Simulation summary

We ran r²SCAN on the Ba_Ca defect (20-fold site) in Ni8PtCa3 [R-3m, #166] (substituted fraction x = 1/9) and found that its DOS within ~0.4 eV of E_F is 0.831 states/eV per atom, its degree of spin polarisation around E_F is -50.21 %, its total spin magnetic moment of the cell is 9.057 Bohr magnetons and its largest local spin magnetic moment μ_spin is 0.504 Bohr magnetons.
When RuNiLaGe2 [I-4m2, #119] is calculated with GGA-PBEsol, the DOS within ~0.4 eV of E_F is 0.645 states/eV per atom.
When the Fe_Al defect (3-fold site) in D011 Al3Ni (substituted fraction x = 1/24) is calculated with HISS, the DOS within ~0.4 eV of E_F is 0.234 states/eV per atom, the degree of spin polarisation around E_F is 0.29 %, the total spin magnetic moment of the cell is 2.828 Bohr magnetons and the largest local spin magnetic moment μ_spin is 2.958 Bohr magnetons.
When Mn4TiHf [F-43m, #216] is calculated with revTPSS, the DOS within ~0.4 eV of E_F is 1.094 states/eV per atom, the degree of spin polarisation around E_F is 33.41 % and the largest local spin magnetic moment μ_spin is 1.003 Bohr magnetons.
When Pt4SSe4Te3 [Pm] is calculated with r2SCAN+rVV10, the DOS within ~0.4 eV of E_F is 0.284 states/eV per atom.
When PdY2Ge2 [P4/mbm, #127] is calculated with HSE, the DOS within ~0.4 eV of E_F is 0.473 states/eV per atom.
We ran GGA-PBEsol on the Pb_Sb defect (4-fold site) in PdUSb2 [P4/nmm, #129] (substituted fraction x = 1/16) and found that its DOS within ~0.4 eV of E_F is 1.821 states/eV per atom, its degree of spin polarisation around E_F is 1.60 %, its total spin magnetic moment of the cell is 0.105 Bohr magnetons and its largest local spin magnetic moment μ_spin is 1.798 Bohr magnetons.
We ran HSE on the V_Ni[0] defect in Ni2LaGeN [C2/c, #15] (30-atom simulation cell) and found that its DOS within ~0.4 eV of E_F is 0.384 states/eV per atom.
When a neutral Pt vacancy in La3Pt2Si4 [C2/m] (27-atom cell) is calculated with r²SCAN, the DOS within ~0.4 eV of E_F is 0.556 states/eV per atom.
We ran vdW-DF2 on BaRuO3 [P63mc] and found that its DOS within ~0.4 eV of E_F is 0.607 states/eV per atom.
When the Cu_Ni defect in Ni4Mg3P4 [C2/m, #12] (substituted fraction x = 1/12) is calculated with rev-vdW-DF2, the DOS within ~0.4 eV of E_F is 0.409 states/eV per atom.
We ran GGA-PBEsol on AlAg12Mg3 [P4/mmm, #123] and found that its DOS within ~0.4 eV of E_F is 0.297 states/eV per atom.
We ran HSE on the Ag_Ni defect in NiPt7 [Fm-3m, #225] (substituted fraction x = 1/4) (remark: doubtful: the cells may be in different spin or electronic states, so their differences needn't come from the stated change) and found that its DOS within ~0.4 eV of E_F is 0.702 states/eV per atom, its degree of spin polarisation around E_F is -37.31 %, its total spin magnetic moment of the cell is 15.85 Bohr magnetons and its largest local spin magnetic moment μ_spin is 1.097 Bohr magnetons.
When the Si_Co defect in cubic Laves phase Co2Nb (substituted fraction x = 1/16) is calculated with r2SCAN+rVV10, the DOS within ~0.4 eV of E_F is 1.317 states/eV per atom.
When the Pb_Ga defect (site 2 of 3) in Ga2ZnSc3 [P-3m1, #164] (substituted fraction x = 1/12) is calculated with r²SCAN, the DOS within ~0.4 eV of E_F is 0.522 states/eV per atom.
We ran r²SCAN on the Ge_Nb defect in AlNb2C MAX phase (substituted fraction x = 1/16) and found that its DOS within ~0.4 eV of E_F is 0.365 states/eV per atom.